2H-AlN, Ge_Al–C_N, charge -1, spin 1/2, about Cs symmetry, nucleus: Al with 4 N at 1.87 to 1.91 Å, 2.95 Å from the atom with the most spin, mean of 2 alike | r2SCAN on HSE06 geometries (remark: this charge is never the stable one; the isotropic part lacks core polarization) | isotropic ²⁷Al HFCC -10.9 MHz | axial part b of the aluminum-27 hyperfine interaction (A∥ = A_iso + 2b) 1.38 MHz
alpha-Al2O3, O_i–Y_Al, charge -1, spin 1/2, about C1 symmetry, nucleus: Al with 6 O at 1.84 to 2.02 Å, 1.84 Å from the atom with the most spin | DFT-HSE06 (remark: this charge is never the stable one; the isotropic part lacks core polarization) | isotropic ²⁷Al HFCC -17.6 MHz | axial part b of the aluminum-27 hyperfine interaction (A∥ = A_iso + 2b) 1.02 MHz